Compound	Symmetry	System	Theory	Remark	Defect formation enthalpy ΔH_f [eV]
monoclinic SnGe5Te6	Cm, monoclinic	Te_i[0] center, 36-atom supercell, elemental reference states	PBEsol	-	2.1
trigonal Rb2NaRhBr6	P-3m1, trigonal	V_Rb[0] center, 30-atom supercell, elemental reference states	r2SCAN+rVV10	-	5.0
CaFe2Al3	Cmcm	neutral Al vacancy (7-fold site), 24-atom cell, from the pure elements	HSE06	doubtful: it includes the strain energy of another functional's geometry	1.8
cubic NiBiSe	P213, cubic	Bi_Ni[0] center, 24-atom supercell, elemental reference states	r2SCAN+rVV10	-	2.4
trigonal La3Pd2CuIn3	P31m, trigonal	Pd_In[0] center, 27-atom supercell, elemental reference states	PET-OMAD-S (machine-learned potential)	-	0.0
hexagonal Ti3AuN2	P63/mmc, hexagonal	V_Au[0] center, 48-atom supercell, elemental reference states	PET-OMat-S (machine-learned potential)	-	1.8
Y2Ir4Ge3Si	P-4m2	neutral Ir vacancy (site 1 of 3), 30-atom cell, from the pure elements	HSE06	doubtful: it includes the strain energy of another functional's geometry	2.0
triclinic In3Ga4Sb7	P1, triclinic	V_Sb[0] center (site 3 of 7), 28-atom supercell, elemental reference states	PET-OMat-S+D3(BJ) (machine-learned potential)	-	1.9
SrBeSbH	P3m1	neutral Sr vacancy, 72-atom cell, from the pure elements	r2SCAN	doubtful	5.1
trigonal HfTi3Si2C6	P3m1, trigonal	Si_Ti[0] center (site 3 of 3), 48-atom supercell, elemental reference states	MACE-MPA-0 (machine-learned potential)	-	0.7
triclinic HgZn3SSe3	P1, triclinic	S_Se[0] center (next to 1 Hg and 3 Zn), 32-atom supercell, elemental reference states	HSE06	-	-0.1
Zr2MoRh	Fm-3m	neutral Mo-on-Rh antisite, 32-atom cell, from the pure elements	LDA	doubtful: it includes the strain energy of another functional's geometry	1.9
Hf5Ta2C7	P-1	neutral Hf-on-Ta antisite, 28-atom cell, from the pure elements	r2SCAN+D3(BJ)-ATM	doubtful: it includes the strain energy of another functional's geometry	-0.7
orthorhombic Pt2PdAl	Fmmm, orthorhombic	Pd_Pt[0] center (12-fold site), 32-atom supercell, elemental reference states	PET-OMAD-S (machine-learned potential)	-	0.1
Co4ZnGa3	P4/mmm	neutral Ga-on-Co antisite (next to 4 Ga and 4 Zn), 32-atom cell, from the pure elements	PET-OMat-S (machine-learned potential)	-	1.1
ZnBi2F12	-	neutral Bi vacancy in a sheet, 30-atom cell, from the pure elements	r2SCAN	doubtful: it includes the strain energy of another functional's geometry	13.1
Pb3SeTe2	P-1	neutral Pb vacancy (next to 3 Se and 3 Te), 24-atom cell, from the pure elements	HSE06	doubtful: it includes the strain energy of another functional's geometry	2.2
tetragonal Ca2Rh4InSb3	P-4m2, tetragonal	V_Rh[0] center (site 2 of 3), 30-atom supercell, elemental reference states	HSE06	doubtful: it includes the strain energy of another functional's geometry	1.5
rhombohedral Mg2ScSbO6	R3, rhombohedral	V_Sc[0] center, 40-atom supercell, elemental reference states	SevenNet-0 (machine-learned potential)	-	12.5
trigonal Mg3Y3PdCuAl	P3, trigonal	Mg_i[0] center, 27-atom supercell, elemental reference states	PET-OMat-S (machine-learned potential)	-	1.4
trigonal Hf4Bi2AsP	P-3m1, trigonal	V_Hf[0] center (next to 3 P), 32-atom supercell, elemental reference states	LAK	doubtful: it includes the strain energy of another functional's geometry	1.8
Y2O2Te	I4/mmm	neutral Te vacancy, 25-atom cell, from the pure elements	HSE06	doubtful: it includes the strain energy of another functional's geometry	3.9
tetragonal antiperovskite Li2HOCl	-	V_Li[0] center, 40-atom supercell, elemental reference states	r2SCAN+D3(BJ)	-	5.2
tetragonal Ti5MoCo4	P4/mmm, tetragonal	V_Ti[0] center (site 1 of 3), 40-atom supercell, elemental reference states	r2SCAN+rVV10	-	2.5